Calculated properties

## aqueous conversion of [WO2(C3H3O4)2(OH)]⁻ (distorted octahedral, singlet, ligand bound by 3 carboxyl O, protonated at carboxyl O ×2) to [WO(C3H2O4)(C3H3O4)(OH)2]⁻ (octahedral, singlet, ligand bound by 3 carboxyl O, protonated at carboxyl O), balanced by liquid water; ligand, in any protonation state: malonate
ωB97M-V/SMD//B3LYP-D4 with no outer waters results
remark: not checked against measurements
standard Gibbs energy change at 25 °C: -3.2 kJ/mol

## aqueous conversion of [Sn(NO3)(OH)(H2O)] (roughly pyramidal, with the ion at the apex, singlet, ligand bound by 2 O) to [Sn(NO3)(OH)(H2O)2] (seesaw, singlet, ligand bound by 1 O), balanced by liquid water; ligand, in any protonation state: nitrate
r2SCAN-D4/SMD//B3LYP-D4 with no outer waters results
remark: not checked against measurements
standard Gibbs energy change at 25 °C: 4.9 kJ/mol

## aqueous conversion of [Hf(C2H3O2)(OH)2(H2O)4]⁺ (distorted dodecahedral, singlet, ligand bound by 2 carboxyl O) to [Hf(C2H3O2)(OH)2(H2O)3]⁺ (octahedral, singlet, ligand bound by 1 carboxyl O), balanced by liquid water; ligand, in any protonation state: acetate
ωB97M-V/SMD//B3LYP-D4 with no outer waters results
remark: not checked against measurements
standard Gibbs energy change at 25 °C: -3.9 kJ/mol

## aqueous conversion of [Ce(C3H2O4)2(H2O)4] (square antiprismatic, singlet, ligand bound by 4 carboxyl O) to [Ce(C3H2O4)2(H2O)5] (tricapped trigonal prismatic, singlet, ligand bound by 4 carboxyl O), balanced by liquid water; ligand, in any protonation state: malonate
r2SCAN-D4/SMD//B3LYP-D4 with no outer waters results
remark: not checked against measurements
standard Gibbs energy change at 25 °C: 13.2 kJ/mol